First-principles data

F-43m CuBr(110) on P-4m2 AlInP2(100) [zincblende (110)], fit 3 by r²SCAN+rVV10 with dielectric-dependent hybrid r²SCAN band edges (remark: this method missed its lab check) => valence band lineup (CuBr measured from AlInP2) -0.70 eV, conduction band lineup (CuBr measured from AlInP2) -0.40 eV